Simulation summary

When intermetallic Y3Pd5 in P-62m, No. 189 is calculated with r2SCAN+rVV10, the net magnetic moment is 0.00 μB per atom.
We ran r2SCAN on ordered InSb0.5P0.5 in I-42d, No. 122 and found that its net magnetic moment is 0.00 μB per atom.
When Pt31MoS32 (platinum molybdenum sulfide) in Imm2, No. 44 is calculated with r2SCAN, the net magnetic moment is 0.00 μB per atom.
We ran r2SCAN+rVV10 on intermetallic CuCdIn4 in I422, No. 97 and found that its net magnetic moment is 0.00 μB per atom.
We ran r2SCAN on La3PBr3 in I4132, No. 214 and found that its net magnetic moment is 0.00 μB per atom.
We ran r2SCAN on Zr8Sn4CN3 in P-3m1, No. 164 and found that its net magnetic moment is 0.00 μB per atom.
When Sr2NbMoO6 (strontium niobium molybdenum oxide) in C2/m, No. 12 is calculated with r2SCAN+rVV10, the net magnetic moment is 0.00 μB per atom.
When Cd3Zn2TeS4 in Imm2, No. 44 is calculated with r2SCAN+rVV10, the net magnetic moment is 0.00 μB per atom.
We ran r2SCAN+rVV10 on Sr2RuN2 in I4/mmm and found that its net magnetic moment is 0.00 μB per atom.
When CdBeS2 (cadmium beryllium sulfide) in Pna21, No. 33 is calculated with HSE06+D3, the net magnetic moment is 0.00 μB per atom.
We ran r2SCANh on MnGe23O48 in C2, No. 5 (remark: the magnetic order is undecided) and found that its net magnetic moment is 0.04 μB per atom.
We ran r2SCAN+U on BaAg2O4 (barium silver oxide) in I41/a, No. 88 and found that its net magnetic moment is 0.00 μB per atom.